Within PBEsol on HSE06 geometries, a defect pair of a N substitutional on O and a Sn substitutional on Hf in monoclinic hafnium(IV) oxide in P2₁/c (charge 0, spin 1/2, on the O site with 3 Hf at a mean 2.08 Å, about C1 symmetry, nucleus: Hf with 6 O at 2.04 to 2.25 Å and 1 N at 2.19 Å, 2.19 Å from the atom with the most spin) (remark: this charge is never the stable one; the isotropic part lacks core polarization) is found to have an isotropic hyperfine coupling constant of ¹⁷⁷Hf of -20.3 MHz and a ¹⁷⁷Hf anisotropic hyperfine parameter b (A∥ = a + 2b) of -0.60 MHz.

Within r2SCAN on HSE06 geometries, an Ag substitutional on Hf in hafnium zirconate in Pc (polar orthorhombic phase, Hf and Zr in alternate (001) planes, charge 0, spin 1/2, about C1 symmetry, nucleus: Hf with 8 O at 2.04 to 2.69 Å, 2.69 Å from the atom with the most spin) (remark: hardly checked against measurements for such a metal; the isotropic part lacks core polarization) is found to have an isotropic hyperfine coupling constant of ¹⁷⁷Hf of -7.67 MHz and a ¹⁷⁷Hf anisotropic hyperfine parameter b (A∥ = a + 2b) of -0.36 MHz.